Relaxed structures from a DFT study of As on P's site at the In core of the 30° Shockley partial in InP (F-43m)

They can include metastable forms and reference structures, such as a clean host or a free molecule. Learned potentials proposed many of the starting structures, and made any amorphous part.

The defect in the dipole's cell (AsIn288P287, charge +1, net moment 1 μB), relaxed in r2SCAN:
576
Lattice="22.3452 -20.4671 0.9988 21.172 20.4671 -0.9253 0 0 16.707" pbc="T T T"
P 13.006 9.785 -0.405
In 27.543 7.227 -0.255
P 27.511 9.78 -0.256
In 15.434 10.626 -0.276
In 29.906 10.646 -0.342
P 15.469 13.19 -0.253
P 17.893 6.389 -0.227
P 25.14 6.377 -0.193
In 20.311 7.229 -0.191
P 20.283 9.784 -0.207
In 22.696 10.631 -0.203
P 22.698 13.187 -0.164
In 17.893 14.041 -0.174
In 25.104 14.038 -0.199
In 25.211 3.823 -0.133
P 17.969 16.601 -0.082
P 25.13 16.593 -0.116
In 20.394 17.47 -0.059
In 15.858 0.443 0.035
In 22.939 0.416 0.028
P 13.521 -0.479 0.14
In 27.994 -2.983 0.239
In 13.547 -3.033 0.293
P 30.517 -7.244 0.393
As 32.976 -3.738 0.353
In 11.175 -6.565 0.483
In 32.947 -6.389 0.488
P 11.226 -4.05 0.494
P 8.736 -7.281 0.62
In 6.347 -3.005 0.738
In 35.476 -2.943 0.849
P 6.393 -0.442 0.872
In 4.059 0.47 0.992
P 42.963 -0.439 1.097
In 40.574 0.43 1.16
P 4.407 3.004 1.244
P 35.67 -0.398 1.267
In 6.859 3.832 1.305
P 6.92 6.388 1.421
In 35.961 3.914 1.507
P 9.975 -0.637 1.631
P 35.974 6.455 1.553
In 9.359 7.201 1.619
P 11.892 2.922 1.718
P 33.546 3.153 1.716
In 31.141 7.296 1.701
P 31.13 9.838 1.731
In 11.797 10.654 1.671
In 14.302 3.825 1.845
P 14.244 6.382 1.765
P 28.758 6.398 1.83
P 16.653 9.787 1.824
In 26.308 10.631 1.839
In 28.807 3.844 1.887
P 21.522 6.379 1.905
In 16.668 7.228 1.852
In 23.931 7.227 1.895
P 23.902 9.782 1.883
In 19.073 10.632 1.88
P 19.093 13.191 1.917
P 26.304 13.186 1.875
In 21.508 14.045 1.934
P 19.181 2.977 1.955
P 26.42 2.972 1.961
In 21.592 3.825 1.971
P 21.569 16.603 2.026
In 23.98 17.47 1.999
P 24.175 -0.44 2.114
P 31.299 -0.437 2.06
In 12.244 0.411 2.143
In 19.345 0.429 2.135
In 26.569 0.421 2.08
In 21.944 -16.614 2.245
P 16.945 -0.426 2.185
In 33.547 0.674 2.159
P 19.534 -17.478 2.29
P 22.007 -14.057 2.333
In 24.424 -13.207 2.34
In 21.995 -6.389 2.34
P 21.927 -3.835 2.264
In 17.101 -2.978 2.299
In 24.339 -2.992 2.273
In 17.21 -13.18 2.393
P 17.203 -10.63 2.424
P 24.445 -10.648 2.372
In 19.613 -9.787 2.374
In 26.866 -9.806 2.418
P 19.584 -7.233 2.358
P 26.857 -7.245 2.388
In 14.752 -6.4 2.447
P 14.707 -3.845 2.408
P 29.223 -3.834 2.369
In 29.279 -6.399 2.464
In 9.962 -3.101 2.477
In 31.639 -2.964 2.452
P 31.726 -10.691 2.563
In 12.374 -9.812 2.564
P 12.356 -7.264 2.608
P 34.168 -7.238 2.611
In 7.531 -6.433 2.716
In 36.602 -6.415 2.825
P 7.559 -3.883 2.776
In 7.824 0.43 2.802
P 36.678 -3.85 2.927
In 39.122 -3.014 3.018
P 2.974 -0.438 3.1
P 39.373 -0.459 3.233
In 0.588 0.438 3.159
In 37.01 0.421 3.326
P 8.135 2.93 3.377
P 37.117 2.987 3.564
In 10.593 3.723 3.746
P 10.584 6.307 3.729
In 34.776 7.28 3.66
In 32.343 4.007 3.806
P 32.344 6.526 3.795
In 13.002 7.206 3.837
P 13.008 9.779 3.778
In 29.922 10.663 3.831
In 27.547 7.246 3.92
P 27.522 9.799 3.919
In 15.432 10.633 3.904
P 15.457 13.198 3.929
P 15.525 2.971 3.971
P 30.011 2.996 3.975
In 17.952 3.819 4.028
In 25.208 3.829 4.042
P 17.887 6.376 3.953
P 25.147 6.383 3.981
In 20.305 7.224 3.988
P 20.285 9.782 3.97
In 22.699 10.635 3.975
P 22.715 13.194 4.012
In 17.884 14.038 4.008
In 25.124 14.054 3.978
In 30.089 0.434 4.14
P 22.811 2.972 4.066
P 17.953 16.598 4.113
P 25.191 16.615 4.059
In 20.373 17.464 4.125
P 27.726 -0.451 4.208
P 20.58 -0.436 4.21
In 15.659 0.426 4.237
In 22.972 0.422 4.193
P 23.132 -17.472 4.333
In 25.553 -16.61 4.339
In 20.717 -2.987 4.348
In 18.344 -16.611 4.391
P 25.628 -14.054 4.433
In 20.804 -13.2 4.427
P 23.207 -7.24 4.437
In 18.377 -6.391 4.449
P 18.316 -3.838 4.38
P 25.556 -3.845 4.384
In 27.972 -2.998 4.431
P 13.22 -0.434 4.369
P 18.393 -14.053 4.47
In 28.053 -13.21 4.501
P 20.813 -10.643 4.462
P 28.089 -10.648 4.518
In 16.002 -9.793 4.524
In 23.228 -9.797 4.457
P 15.974 -7.243 4.518
In 25.626 -6.402 4.465
In 13.475 -2.984 4.475
P 13.601 -10.648 4.62
In 30.517 -9.804 4.631
P 30.528 -7.228 4.572
P 32.985 -3.751 4.569
In 11.113 -6.355 4.67
In 32.95 -6.341 4.667
P 11.057 -3.765 4.688
P 8.732 -7.253 4.796
In 6.434 -2.997 4.906
In 35.445 -2.993 5.007
P 6.738 -0.438 4.996
In 4.293 0.429 5.135
P 42.882 -0.443 5.288
In 33.549 0.672 5.314
P 35.792 -0.46 5.411
In 40.498 0.435 5.365
P 4.445 2.984 5.41
In 6.884 3.817 5.462
P 6.933 6.379 5.584
In 35.969 3.915 5.668
P 35.975 6.455 5.738
In 9.364 7.203 5.787
In 11.796 10.665 5.843
P 11.841 2.887 5.926
P 33.561 3.136 5.852
P 14.231 6.358 5.948
In 31.133 7.307 5.904
P 31.126 9.847 5.912
In 14.274 3.793 6.035
In 28.79 3.854 6.049
P 28.75 6.406 6.006
In 16.657 7.216 6.028
P 16.65 9.778 5.998
In 26.307 10.626 6.017
P 19.188 2.976 6.129
P 26.407 2.974 6.137
In 21.598 3.824 6.147
P 21.525 6.378 6.08
In 23.934 7.224 6.07
P 23.901 9.779 6.06
In 19.072 10.626 6.056
P 19.095 13.185 6.09
P 26.298 13.178 6.058
In 21.51 14.044 6.105
P 31.426 -0.405 6.197
P 21.577 16.603 6.192
In 23.986 17.479 6.157
P 16.967 -0.436 6.282
P 24.144 -0.445 6.307
In 19.361 0.427 6.271
In 26.528 0.421 6.283
In 21.93 -16.611 6.427
P 19.518 -17.476 6.473
P 22.001 -14.054 6.511
In 24.416 -13.197 6.519
P 24.445 -10.64 6.548
P 19.58 -7.234 6.543
In 21.991 -6.393 6.522
P 14.708 -3.855 6.534
P 21.92 -3.838 6.451
P 29.251 -3.819 6.539
In 17.099 -2.987 6.455
In 24.33 -2.995 6.457
In 17.211 -13.18 6.572
P 17.202 -10.63 6.61
In 19.612 -9.788 6.556
In 26.868 -9.799 6.598
P 26.863 -7.237 6.564
In 14.757 -6.408 6.604
In 29.286 -6.386 6.642
In 31.677 -2.943 6.594
In 12.103 0.403 6.565
P 31.728 -10.688 6.737
In 12.374 -9.818 6.701
P 12.358 -7.272 6.697
P 34.162 -7.225 6.783
In 7.526 -6.448 6.905
In 9.927 -3.1 6.917
In 36.594 -6.401 7.012
P 7.528 -3.902 6.997
P 36.643 -3.835 7.118
In 39.087 -2.995 7.199
P 3.003 -0.426 7.188
In 7.682 0.448 7.23
In 0.609 0.438 7.275
P 39.278 -0.436 7.435
In 36.89 0.468 7.576
P 8.091 2.967 7.579
P 9.932 -0.627 7.742
P 37.093 3.016 7.753
In 34.761 7.291 7.841
In 10.561 3.744 7.942
P 10.575 6.323 7.908
In 32.346 3.914 7.97
P 32.352 6.462 7.96
In 12.997 7.214 8.012
P 13.007 9.788 7.951
In 29.906 10.647 8.014
P 15.556 2.975 8.144
P 29.988 3.007 8.135
P 17.895 6.388 8.128
In 27.541 7.23 8.105
P 20.285 9.783 8.147
P 27.511 9.783 8.099
In 15.434 10.633 8.077
P 15.464 13.198 8.1
In 30.156 0.465 8.248
P 22.807 2.969 8.249
In 17.968 3.837 8.2
In 25.209 3.823 8.227
P 25.139 6.377 8.162
In 20.313 7.228 8.164
In 22.698 10.629 8.152
P 22.7 13.186 8.19
In 17.89 14.044 8.178
In 25.105 14.037 8.156
P 25.132 16.592 8.238
P 17.962 16.603 8.269
In 20.388 17.472 8.293
P 20.532 -0.431 8.396
P 27.774 -0.437 8.353
In 15.86 0.442 8.39
In 22.935 0.416 8.383
P 23.14 -17.473 8.499
In 25.563 -16.613 8.498
In 20.696 -2.983 8.525
P 13.522 -0.479 8.494
In 18.331 -16.611 8.575
P 18.391 -14.054 8.65
P 25.631 -14.056 8.599
In 20.801 -13.202 8.608
P 20.817 -10.644 8.639
In 23.231 -9.797 8.636
P 23.212 -7.24 8.613
In 18.362 -6.387 8.628
In 25.63 -6.397 8.641
P 18.291 -3.831 8.56
P 25.57 -3.839 8.556
In 13.548 -3.033 8.647
In 27.987 -2.984 8.597
In 28.06 -13.223 8.668
P 28.09 -10.657 8.692
In 15.985 -9.789 8.703
P 15.953 -7.234 8.699
P 30.527 -7.232 8.749
P 32.977 -3.75 8.732
P 13.573 -10.623 8.798
In 30.516 -9.807 8.807
In 11.176 -6.564 8.838
In 32.947 -6.334 8.843
P 11.226 -4.049 8.848
P 8.737 -7.28 8.974
In 6.348 -3.005 9.092
In 35.417 -2.931 9.2
P 6.393 -0.442 9.226
In 4.06 0.471 9.346
P 42.944 -0.435 9.443
In 40.547 0.428 9.504
P 35.608 -0.393 9.612
P 4.408 3.005 9.598
In 6.86 3.834 9.659
P 6.921 6.39 9.775
In 35.924 3.898 9.868
P 35.969 6.445 9.909
P 9.975 -0.637 9.986
P 33.521 3.129 10.044
In 9.36 7.204 9.972
In 11.795 10.668 10.02
P 11.892 2.921 10.071
P 14.245 6.381 10.117
In 31.143 7.291 10.059
P 31.13 9.835 10.084
In 14.303 3.824 10.198
P 28.76 6.393 10.184
In 16.668 7.23 10.205
P 16.653 9.788 10.175
P 23.903 9.781 10.238
In 19.074 10.634 10.233
In 26.309 10.63 10.196
P 26.305 13.185 10.23
P 31.263 -0.453 10.348
P 19.183 2.977 10.31
P 26.423 2.971 10.316
In 21.595 3.823 10.328
In 28.815 3.837 10.252
P 21.524 6.378 10.26
In 23.934 7.225 10.252
P 19.092 13.193 10.269
In 21.506 14.046 10.286
In 26.567 0.418 10.436
P 21.568 16.604 10.375
In 23.979 17.471 10.35
P 16.948 -0.426 10.541
P 24.171 -0.441 10.468
In 12.244 0.411 10.497
In 19.348 0.428 10.492
P 19.524 -17.481 10.644
In 21.935 -16.617 10.598
P 21.922 -3.837 10.617
In 24.332 -2.993 10.625
P 22.004 -14.06 10.686
In 17.202 -13.186 10.748
In 24.421 -13.21 10.693
P 24.443 -10.651 10.725
In 19.61 -9.79 10.728
P 19.581 -7.236 10.711
P 26.853 -7.249 10.74
In 21.992 -6.391 10.694
P 29.227 -3.841 10.714
In 17.101 -2.979 10.654
In 31.645 -2.958 10.746
In 33.507 0.663 10.677
P 17.201 -10.634 10.778
In 26.864 -9.809 10.771
In 14.752 -6.401 10.801
In 29.274 -6.4 10.816
P 14.708 -3.845 10.762
In 9.963 -3.101 10.831
P 31.727 -10.687 10.917
In 12.374 -9.813 10.919
P 12.356 -7.265 10.962
P 34.163 -7.222 10.958
In 7.532 -6.434 11.071
P 7.56 -3.884 11.13
In 36.597 -6.401 11.178
In 7.824 0.43 11.156
P 36.657 -3.839 11.269
In 39.105 -3.008 11.365
P 2.967 -0.436 11.449
In 0.578 0.438 11.504
P 39.363 -0.457 11.581
In 36.977 0.381 11.684
P 8.135 2.93 11.73
P 37.097 2.963 11.916
In 34.774 7.278 12.015
In 10.592 3.724 12.099
P 10.584 6.307 12.082
P 13.009 9.779 12.123
In 32.376 3.993 12.162
P 32.346 6.518 12.15
In 13.002 7.206 12.187
In 29.925 10.658 12.187
P 15.526 2.97 12.324
P 30.033 2.977 12.322
P 17.887 6.376 12.305
P 25.152 6.38 12.337
In 20.305 7.225 12.342
In 27.554 7.24 12.277
P 20.285 9.783 12.323
P 27.524 9.795 12.274
In 15.431 10.635 12.254
In 22.698 10.636 12.328
P 15.456 13.2 12.278
In 25.123 14.054 12.331
P 22.817 2.971 12.423
In 17.952 3.819 12.382
In 25.217 3.825 12.399
P 22.714 13.195 12.364
In 17.882 14.04 12.359
P 25.19 16.616 12.411
In 30.112 0.403 12.471
P 17.952 16.599 12.454
In 20.372 17.465 12.472
P 27.731 -0.451 12.559
P 20.586 -0.435 12.567
In 15.66 0.426 12.591
In 22.98 0.421 12.553
P 23.128 -17.473 12.684
In 18.318 -16.622 12.742
In 25.55 -16.611 12.691
P 18.317 -3.838 12.735
P 25.551 -3.848 12.731
In 20.718 -2.987 12.702
P 13.221 -0.434 12.723
P 18.388 -14.061 12.822
P 25.627 -14.054 12.786
In 20.798 -13.205 12.78
P 20.811 -10.647 12.815
In 23.226 -9.8 12.81
P 23.205 -7.243 12.79
In 18.378 -6.391 12.803
In 25.623 -6.405 12.817
In 13.475 -2.985 12.829
In 27.965 -2.997 12.769
In 28.053 -13.21 12.854
P 28.09 -10.647 12.871
In 16.002 -9.793 12.878
P 15.975 -7.243 12.872
P 30.531 -7.226 12.922
P 32.989 -3.732 12.882
P 13.602 -10.649 12.974
In 30.518 -9.802 12.985
In 11.113 -6.356 13.024
In 32.949 -6.32 13.015
P 11.057 -3.766 13.042
P 8.733 -7.257 13.15
In 6.433 -2.997 13.259
P 6.734 -0.438 13.349
In 35.454 -2.972 13.369
In 4.289 0.429 13.485
In 33.591 0.658 13.486
P 42.882 -0.442 13.638
In 40.496 0.433 13.712
P 35.835 -0.468 13.82
P 4.444 2.983 13.762
In 6.883 3.816 13.815
P 6.931 6.378 13.937
In 35.955 3.909 14.018
P 35.979 6.453 14.089
In 9.363 7.202 14.14
P 33.571 3.106 14.218
In 11.798 10.659 14.189
P 11.84 2.887 14.279
P 14.23 6.358 14.299
In 31.14 7.298 14.259
P 16.648 9.778 14.349
P 31.129 9.839 14.268
In 14.273 3.794 14.387
In 28.814 3.837 14.392
P 21.525 6.378 14.434
P 28.758 6.394 14.36
In 16.656 7.216 14.38
In 23.935 7.224 14.422
P 23.901 9.779 14.413
In 19.07 10.627 14.408
In 26.307 10.625 14.369
P 19.094 13.187 14.442
P 26.297 13.178 14.411
P 31.466 -0.361 14.545
P 19.189 2.977 14.482
P 26.423 2.971 14.494
In 21.599 3.824 14.5
In 21.509 14.045 14.458
P 21.575 16.604 14.542
In 23.985 17.479 14.509
P 16.968 -0.435 14.636
In 19.362 0.427 14.625
In 26.554 0.418 14.642
P 24.162 -0.442 14.667
P 19.513 -17.477 14.819
In 21.925 -16.612 14.777
P 21.924 -3.836 14.805
In 17.101 -2.986 14.809
In 24.336 -2.994 14.81
P 22 -14.055 14.863
In 17.211 -13.181 14.923
In 24.415 -13.198 14.871
P 24.444 -10.641 14.901
In 19.613 -9.787 14.909
P 19.581 -7.233 14.896
P 26.863 -7.238 14.917
In 21.993 -6.391 14.876
P 14.709 -3.854 14.888
P 29.236 -3.821 14.877
In 31.637 -2.89 14.863
In 12.102 0.403 14.918
P 17.204 -10.629 14.963
In 26.866 -9.8 14.95
In 14.757 -6.408 14.958
In 29.287 -6.387 14.989
P 31.728 -10.69 15.09
In 12.374 -9.819 15.054
P 12.359 -7.272 15.051
P 34.166 -7.234 15.124
In 7.526 -6.449 15.258
In 9.925 -3.1 15.27
In 36.597 -6.409 15.367
P 7.527 -3.903 15.35
P 36.667 -3.846 15.464
In 39.104 -2.996 15.547
P 3.004 -0.426 15.541
In 0.609 0.438 15.626
In 7.679 0.448 15.582
P 39.319 -0.441 15.806
In 36.94 0.474 15.917
P 8.089 2.966 15.932
P 9.93 -0.628 16.095
P 37.106 3.021 16.101
In 34.764 7.293 16.187
In 10.56 3.743 16.295
In 32.367 3.906 16.305
P 10.574 6.321 16.261
P 32.359 6.456 16.322
In 12.996 7.212 16.365
P 15.555 2.976 16.497
P 30.005 3.007 16.499
In 30.197 0.464 16.597
P 22.809 2.969 16.601
In 17.966 3.838 16.552
P 20.536 -0.43 16.749
P 27.809 -0.433 16.723
P 23.138 -17.473 16.849
In 25.561 -16.614 16.85
In 18.342 -16.608 16.926
P 18.294 -3.83 16.914
P 25.577 -3.836 16.91
In 20.7 -2.982 16.879
P 18.396 -14.051 17.002
P 25.629 -14.058 16.951
In 20.805 -13.199 16.96
In 28.058 -13.227 17.021
P 28.085 -10.662 17.045
P 20.82 -10.642 16.992
In 23.233 -9.794 16.989
P 23.216 -7.237 16.967
In 18.363 -6.386 16.981
In 25.634 -6.394 16.993
In 15.986 -9.788 17.055
P 15.955 -7.233 17.053
P 13.575 -10.621 17.151
In 30.51 -9.817 17.16
